beta-silicon nitride (P6<sub>3</sub>/m), Ta<sub>i</sub>, charge +1, spin 1, about S6 symmetry, nucleus: Ta with 6 N at 2.40 to 2.41 Å, part of the defect and with the most spin by DD-PBE0 on HSE06 geometries (remark: transition-metal guests' couplings missed their lab check; much of the isotropic part may be the PAW potential's error; the PAW potential made test molecules' isotropic parts too large; the orbital term is left out, and may be large; the isotropic part lacks core polarization) -> ¹⁸¹Ta isotropic hyperfine constant a 560 MHz